Computed values

[DFT-r2SCAN] intermetallic AgCuAl, (100) slab, ~8 Å thick, outermost Ag replaced by Pt (remark: doubtful): electronic DOS in a window of about ±0.2 eV centered on the Fermi energy = 0.309 states/eV per atom
[DFT-PBEsol] sodium cobalt oxide (NaCoO2) (Pmmn, orthorhombic), (010) surface, film 6.5 angstroms in thickness: electronic DOS in a window of about ±0.2 eV centered on the Fermi energy = 0.652 states/eV per atom, spin polarization near E_F = -80.04 %, maximum spin magnetic moment on a single atom = 1.590 μB
[DFT-r2SCAN] intermetallic Ru2FeSn (Fm-3m, cubic), (110) surface, film 4.3 angstroms in thickness: electronic DOS in a window of about ±0.2 eV centered on the Fermi energy = 1.037 states/eV per atom, spin polarization near E_F = 5.73 %, maximum spin magnetic moment on a single atom = 3.072 μB
[RPBE+D3] intermetallic AlCu (P4/mmm, tetragonal), (110) surface, film 6.0 angstroms in thickness: electronic DOS in a window of about ±0.2 eV centered on the Fermi energy = 0.362 states/eV per atom
[DFT-PBE] zirconium titanium silicide (ZrTiSi2) (Pmn2_1, orthorhombic), (100) surface, film 5.5 angstroms in thickness: electronic DOS in a window of about ±0.2 eV centered on the Fermi energy = 0.542 states/eV per atom
[DFT-PBE] FeSi-type AuBe, (001) surface, film 11.6 angstroms in thickness: electronic DOS in a window of about ±0.2 eV centered on the Fermi energy = 0.196 states/eV per atom
[DFT-PBEsol] Lu (P63/mmc), (11-20) surface, 5.2 Å film: electronic DOS in a window of about ±0.2 eV centered on the Fermi energy = 1.834 states/eV per atom
[PBE+D3(BJ)] Hf2TeSe3 (P-3m1, trigonal), 2D form, thickness of 2 layers (remark: doubtful): electronic DOS in a window of about ±0.2 eV centered on the Fermi energy = 0.097 states/eV per atom